DFT results

Mg2Zn2S3Te (Cmmm) by r²SCAN -> bulk modulus B 76 GPa
tetragonal CaCo<sub>2</sub>SiSb (I4mm, no. 107), (001)-plane biaxial strain: -1.2% by GGA-PBEsol -> D(E) averaged from about 0.2 eV below to about 0.2 eV above E<sub>F</sub> 0.549 states/eV per atom, E<sub>strain</sub> 2.130 meV atom⁻¹, mean biaxial stress (tension positive) -1.946 GPa